With DFT (r2SCAN), we obtain for an O atom (bonded to 2 Ga and 1 Zn; 3.30 Å from the defect) at an O vacancy holding one H (charge +1; as H on metal; the missing O was bonded to 1 In and 2 Zn; nearest metals Zn at 2.0 Å, In at 2.1 Å, Zn at 2.3 Å, Ga at 2.8 Å and Ga at 3.0 Å) in amorphous InGaZnO4 (remark: such values missed their lab check; a learned potential made the glass) a ¹⁷O quadrupole coupling C_Q (eQV_zz/h) of 6.12 MHz and a quadrupolar asymmetry parameter η_Q of 0.18.